Calculated properties

Task: estimate the DFT (PBEsol) result for a 2D form of Ga2TeSe (uniaxial Δa/a_0 = +2%, with a the shortest lattice vector) (remark: doubtful).
Answer: VBM depth below vacuum 5.5 eV

Task: estimate the DFT (PBEsol) result for Co3Ni3Sb2 (P4mm, no. 99) (remark: doubtful).
Answer: formation energy 0.0 eV/atom